| Crystal | Method | Remark | Exchange diffusion barrier with a surface atom [eV] |
|---|---|---|---|
| Cu monomer on W(110) with a quarter of the first-layer atoms replaced by Bi | DFT-PBEsol | not checked against measurements; the adatom is metastable, as it's lower once it enters or rearranges the surface; probably depends on the cell's size; the added element's arrangement is assumed | 0.970 |